Calculated properties

[r2SCAN molecular dynamics] AlN(10-10), with one OH on each top Al and one H on each top N, recoil ejection of Al(OH) from the surface, kick along the outward normal to the group Al(OH) as a whole, which has 3 Al-N bonds to the surface and whose Al lies 2.16 Å below the highest atom, 0.93 nm² cell at 0 K, one trajectory after a recoil of 15.55 eV: ΔE_pot(t = 6.57 fs) = 1.60 eV, ΔE_pot(t = 13.5 fs) = 4.34 eV, ΔE_pot(t = 21.32 fs) = 7.20 eV, ΔE_pot(t = 31.78 fs) = 9.50 eV, ΔE_pot(t = 43.78 fs) = 10.68 eV, ΔE_pot(t = 58.78 fs) = 11.63 eV
[r2SCAN+rVV10] Ge(111) with one H bonded to every outermost Ge atom, etch step (*Ge)GeI3 + I(g) → *Ge• + GeI4(g) (I• breaking the last Ge-Ge back bond), 1.25 nm² cell (remark: its electronic state is in doubt; other bonds change too; without the halogen atom's spin-orbit coupling): difference in zero-point vibrational energy between the separated products and the separated reactants = -0.01 eV
[r2SCAN] W substituting for Al at the coincidence interface of NiAl(110) with bcc Ta(110), one solute atom per 0.70 nm², matched at 2:3 surface cells, rotated by 0°, Ta strained by 0.1% and 0.1% (remark: this method missed its lab check; an idealized interface, with no sites tried inside the Ta; the conductor would break within itself first): effect of solute on work of separation, per solute atom, Rice-Wang (positive = cohesion-enhancing, negative = embrittling), NiAl-side fracture surface carrying the solute = 0.12 eV, change in Griffith work of interfacial separation due to the solute, per unit area, solute on the NiAl free surface after cleavage = 0.03 J/m2
[PBEsol] P grain-boundary diffusion in the (20-21)[1-210] symmetric tilt GB of HCP Ru (remark: the same calculation in r2SCAN missed its lab check): energy of the segregated solute minus that at its most stable site in bulk Ru = -1.32 eV